Calculated properties

Q: What does r²SCAN give for cleavage on the (010) plane of Si2N2O [Cmc21] (sinoite structure, axes c < b < a, cut between atomic planes 1.37 Å apart, with N outermost on both sides) (remark: not checked against measurements)?
A: The work of cleavage into two relaxed (1×1) surfaces is 4.55 J/m2, the rigid W$_{sep}$ (both faces together, unrelaxed) is 6.26 J/m2, the theoretical cohesive strength for rigid-block separation is 50.7 GPa, the opening displacement at peak traction is 0.45 angstrom and the unrelaxed work of separation per bond broken is 4.21 eV.

Q: What does r2SCAN+rVV10 on r2SCAN geometries give for cleavage on the (111) plane of InP [F-43m] (with a stepped cut in a cell of 8.35 × 8.35 Å at 60°) (remark: not checked against measurements; may depend on the slab's thickness)?
A: The relaxed cleavage energy (sum over both faces, most stable structure found in r2SCAN) is 2.02 J/m2.

Task: estimate the PBEsol on rescaled r2SCAN geometries result for brittle cleavage parallel to the (111) crystallographic plane of boron phosphide (BP) [#216] (cut between planes 1.96 Å apart, B-terminated on one side and P-terminated on the other, reconstructed in a 3.21 × 5.55 Å cell) (remark: not checked against measurements; may depend on the slab's thickness).
Answer: relaxed cleavage energy (sum over both faces, most stable structure found in r2SCAN) 4.63 J/m2

Task: estimate the PBEsol on rescaled r2SCAN geometries result for brittle cleavage parallel to the (101) crystallographic plane of tin dioxide (SnO$_2$) [#136] (rutile structure, cleaved between atomic layers 1.03 Å apart, both surfaces O-terminated) (remark: not checked against measurements).
Answer: work of cleavage into two relaxed (1×1) surfaces 3.14 J/m2, rigid W$_{sep}$ (both faces together, unrelaxed) 3.88 J/m2 and peak cohesive stress in unrelaxed cleavage, approximated by the stress at r2SCAN's peak-stress opening 33.1 GPa

Task: estimate the PBEsol on rescaled r2SCAN geometries result for (111) cleavage through a layer of substitutional In on Cu sites in copper (Cu) [#225] (6.03 In atoms/nm² (1 per 3 primitive surface cells), charge-neutral supercell, cleaved between atomic layers 2.06 Å apart) (remark: not checked against measurements).
Answer: energy per unit cross-sectional area to cleave into two relaxed surfaces 2.10 J/m2

Q: What does RPBE on rescaled r2SCAN geometries give for (111) cleavage through a layer of substitutional Pt on Ir sites in iridium (Ir) [#225] (3.91 Pt atoms/nm² (1 per 4 primitive surface cells), charge-neutral supercell, cleaved between atomic layers 2.22 Å apart) (remark: not checked against measurements)?
A: The energy per unit cross-sectional area to cleave into two relaxed surfaces is 3.81 J/m2.

Task: estimate the r2SCAN+rVV10 on r2SCAN geometries result for brittle cleavage parallel to the (101) crystallographic plane of iridium oxide (IrO$_2$) [#136] (rutile structure, cleaved between atomic layers 0.99 Å apart, both surfaces O-terminated) (remark: not checked against measurements).
Answer: work of cleavage into two relaxed (1×1) surfaces 4.55 J/m2, rigid W$_{sep}$ (both faces together, unrelaxed) 5.21 J/m2 and peak cohesive stress in unrelaxed cleavage, approximated by the stress at r2SCAN's peak-stress opening 48.7 GPa

Q: What does RPBE on rescaled r2SCAN geometries give for cleavage on the (0001) plane of MoC [P-6m2] (WC-type structure, cut between atomic planes 1.41 Å apart, with Mo outermost on one side and C on the other) (remark: not checked against measurements)?
A: The work of cleavage into two relaxed (1×1) surfaces is 8.25 J/m2, the rigid W$_{sep}$ (both faces together, unrelaxed) is 10.26 J/m2 and the peak cohesive stress in unrelaxed cleavage, approximated by the stress at r2SCAN's peak-stress opening is 80.2 GPa.

Task: estimate the r2SCAN on rescaled PBEsol geometries result for (0001) cleavage through a layer of substitutional Au on Co sites in cobalt (Co) [#194] (4.78 Au atoms/nm² (1 per 4 primitive surface cells), charge-neutral supercell, cleaved between atomic layers 1.98 Å apart) (remark: not checked against measurements).
Answer: energy per unit cross-sectional area to cleave into two relaxed surfaces 3.43 J/m2